DFT results

PBEsol ΔSCF on r²SCAN+rVV10 geometries predicts that an N atom (bonded to 2 C and Ta; one of 3 alike) of intact adsorbed Ta(NMe2)5 on clean monoclinic ZrO2(-111) surface (coverage 0.75 per nm²) (remark: its lab check passed, but had no case like this; partly dissociated, with a bond stretched by over 18%) has a core-level N 1s binding energy (from the vacuum level of the adsorbate-free surface, calibrated to one measured line) of 403.28 eV.
r²SCAN ΔSCF on r²SCAN+rVV10 geometries gives an N atom (bonded to 2 C and Sn; one of 2 alike) of intact adsorbed Sn(NMe2)4 on clean monoclinic HfO2(-111) surface (coverage 0.76 per nm²) (remark: its lab check passed, but had no case like this) a core-level N 1s binding energy (from the vacuum level of the adsorbate-free surface, calibrated to one measured line) of 402.44 eV.
HSE06 ΔSCF on r²SCAN+rVV10 geometries predicts that a surface N atom (bonded to 3 Al, and to Zr of the adsorbate; 0.2 Å above the adsorbate-free surface's top heavy atom) beside reacted ZrCp(NMe2)3 (split into C9H17N2Zr (on Al and N) and C2H6N (on Al)) on bare AlN (10-10) substrate (coverage 0.59 per nm²) (remark: its lab check passed, but had no case like this; other products may be lower) has a core-level N 1s binding energy (from the vacuum level of the adsorbate-free surface, calibrated to one measured line) of 401.07 eV and a core-level N 1s binding-energy shift (relative to the substrate's own line) of -0.05 eV.
LAK ΔSCF on r²SCAN geometries gives an added N atom (bonded to 3 Ti at 2.13 to 2.17 Å and 2 Zr at 2.17 to 2.27 Å; 1.4 Å outside the electrode's outer plane that the polarization points towards) at interstitial N (1.4 Å outside the electrode's outer plane that the polarization points towards) in a stack of orthorhombic Hf0.5Zr0.5O2 between TiN(111) electrodes (remark: atoms' shifts narrowly missed their lab check; one small model of the interface; the stack's own moments are left out) a core-level N 1s binding energy (from the Fermi level, calibrated to one measured line) of 396.85 eV and a core-level N 1s binding-energy shift (relative to the mean line inside the electrode without the defect) of -0.14 eV.
RPBE ΔSCF on r²SCAN+rVV10 geometries predicts that an N atom (bonded to C and Mo, and to Ru of the surface) of intact adsorbed Mo(NtBu)2(NMe2)2 on bare (0001)-oriented ruthenium surface (coverage 0.63 per nm²) (remark: its lab check passed, but had no case like this; partly dissociated, with a bond stretched by over 18%) has a core-level N 1s binding energy (from the Fermi level, calibrated to one measured line) of 397.09 eV.
PBEsol ΔSCF on r²SCAN+rVV10 geometries predicts that a surface N atom (bonded to 3 Si, and to Si of the adsorbate; 1.5 Å below the adsorbate-free surface's top heavy atom) beside reacted Si2Cl6 (split into Cl4Si2 (on N and Si) and 2 × Cl (on Si)) on bare β-Si3N4(0001) (coverage 0.67 per nm²) (remark: its lab check passed, but had no case like this; the surface is metastable, as it has a lower form; other products may be lower) has a core-level N 1s binding energy (from the vacuum level of the adsorbate-free surface, calibrated to one measured line) of 404.02 eV and a core-level N 1s binding-energy shift (relative to the substrate's own line) of 1.21 eV.
HSE06 ΔSCF on r²SCAN+rVV10 geometries gives an N atom (bonded to 2 C and Hf, and to In of the surface; one of 2 alike) of intact adsorbed Hf(NEtMe)4 on clean bixbyite In2O3(111) surface (coverage 0.56 per nm²) (remark: its lab check passed, but had no case like this) a core-level N 1s binding energy (from the vacuum level of the adsorbate-free surface, calibrated to one measured line) of 403.55 eV.
r²SCAN ΔSCF on r²SCAN+rVV10 geometries predicts that an N atom (in NH; bonded to H, and to 2 Ge of the surface) of reacted NH (inserted into a surface Ge-Ge bond) on bare Ge(100), with buckled dimers (p(2×2)) (coverage 0.78 per nm²) (remark: other products may be lower) has a core-level N 1s binding energy (from the vacuum level of the adsorbate-free surface, calibrated to one measured line) of 401.86 eV.